Calculations on TaW3Mo4 (Pmmm) with HSE12s yield an elastic Debye temperature of 425.5 K.
With GGA-PBEsol, we obtain for yttrium silver sulfide (YAgS2) (P3m1) an elastic Debye temperature of 237.2 K.
Calculations on LaYH4 (P4/nmm) (2 + 2 superlattice) with GGA-PBEsol yield an elastic Debye temperature of 409.9 K.
Calculations on MgNbRh2 intermetallic (P4/mmm) with GGA-PBEsol yield an elastic Debye temperature of 325.0 K.
With GGA-PBEsol, we obtain for Mg2InPN4 (Pmn21) an elastic Debye temperature of 611.4 K.
With GGA-PBEsol, we obtain for potassium copper oxide (KCu3O2) (P-3m1) an elastic Debye temperature of 161.6 K.
With PET-OMat-S (machine-learned potential), we obtain for indium gallium aluminum phosphide (InGa2Al2P5) (Cm) an elastic Debye temperature of 416.2 K.
Calculations on gallium tin antimonide (GaSnSb) (P-3m1) with DFT-LDA yield an elastic Debye temperature of 240.8 K.
With MACE-MPA-0 (machine-learned potential), we obtain for nickel tin lead oxide (Ni2SnPbO6) (R3) an elastic Debye temperature of 457.7 K.
With GGA-PBEsol, we obtain for Cu2AuIn intermetallic (P4/mmm) an elastic Debye temperature of 234.0 K.
Calculations on WRu2Ni intermetallic (P4/mmm) with optB86b-vdW yield an elastic Debye temperature of 467.2 K.
With GGA-PBEsol, we obtain for Mo2Al (I4/mmm) an elastic Debye temperature of 456.4 K.